First-principles data

r2SCAN predicts that a Sc dopant on a Ti site (ScTi) in SnTi3 (space group Pm-3m) (1/24 substitution) has a lattice constant a of 4.168 Å, a mean distance from the doped site to its 12 nearest neighbours of 2.997 Å and a change in volume per atom of 0.945 %.

HSE06 gives a thin (10-11)-oriented layer of iron monostannide (~8 Å thick, outermost Sn replaced by Ge) a density of states within about 0.2 eV of the Fermi level of 0.265 states/eV per atom, a spin polarisation near the Fermi level of 18.33 % and a largest spin moment on one atom of 2.931 μB.

r2SCAN predicts that an inverse trirutile O6V2W(100) slab (9.3 Å thin film) (remark: doubtful: the result may owe much to the strain of another method's geometry) has a surface energy of 1.20 J/m2.

r2SCAN predicts that a neutral O vacancy defect (VO) (next to 1 Ca, 1 Mg and 2 Sc) in CaMgO8Sc4 (space group R3m) (supercell size: 28 atoms, reference: pure elements) has a formation energy of 6.98 eV.

rigid-ion Morse (force field) gives a BaGeLi2O4(100) slab (space group I-42m) (13.4 Å thin film) a surface energy of 0.88 J/m2.

r2SCAN gives BiGaSr4 (space group C2/c) a formation energy of -0.60 eV/atom.

r2SCAN predicts that NiZn2Al6 (space group P-62m) has a lattice constant a of 6.907 Å, a lattice constant c of 3.262 Å, a density of 4.328 g/cm³, a mean distance to the nearest neighbour of 2.508 Å and a shortest distance between two atoms of 2.437 Å.

r2SCAN+rVV10 gives a Re dopant on a Pt site (RePt) in PtTe (space group R-3m) (1/14 substitution) a lattice constant a of 3.973 Å, a lattice constant c of 20.21 Å, a mean distance from the doped site to its 6 nearest neighbours of 2.650 Å and a change in volume per atom of 0.401 %.

MACE-MPA-0 (machine-learned potential) gives a neutral Pt vacancy defect (VPt) (site 1 of 5) in HfMgPt14 (space group P4/mmm) (supercell size: 32 atoms, reference: pure elements) a formation energy of 0.70 eV.

PET-OMAD-S (machine-learned potential) gives neutral N on the P site (NP) in Al2In2N3P (space group Pm) (supercell size: 32 atoms, reference: pure elements) a formation energy of -1.76 eV.

sX-LDA predicts that an ordered Cs1.5Rb0.5KSb(11-20) slab (space group P3m1) (15.4 Å thin film) has a calculated band gap of 0.17 eV.

HSE06 gives HgP2Sr2 (space group Cmc21) a calculated widest gap near the Fermi level of 1.070 eV and a calculated gap between filled and empty levels of 1.070 eV.

LDA predicts that BaPt4Si4 (space group I4/m) has a density of states within about 0.2 eV of the Fermi level of 0.278 states/eV per atom.

PBEsol gives a Cr2V3(001) slab (space group I4/mmm) (7.3 Å thin film) a surface energy of 2.92 J/m2.

LDA gives the (0001) surface of Ca3Mg4 (space group P63/m) (8.2 Å film) (remark: doubtful: it includes the strain energy of another functional's geometry) a surface energy of 0.74 J/m2.

Hartree-Fock gives an As dopant on an O site (AsO) (site 1 of 2) in Rh2O3(II)-type aluminium oxide (1/24 substitution) a net spin moment of the cell of 1 μB and a largest spin moment on one atom of 0.410 μB.